| compound | space group | functional | formation enthalpy [eV atom⁻¹] |
|---|---|---|---|
| SnBi24GeO40 | P23 | r²SCANh | -1.3 |